First-principles data

## (100) Rb2RuCl4Br2 surface in I4/mmm, no. 139, t_film = 7.1 Å
DFT (r2SCAN) results
mean distance to the nearest neighbour: 2.613 Å
distance between the film's outermost nuclei: 6.796 Å
shortest distance between two atoms: 2.312 Å

## (11-20) SrCaNI surface in R-3m, no. 166, t_film = 7.7 Å
hybrid DFT (HSE06) results
mean distance to the nearest neighbour: 2.564 Å
distance between the film's outermost nuclei: 7.895 Å
shortest distance between two atoms: 2.253 Å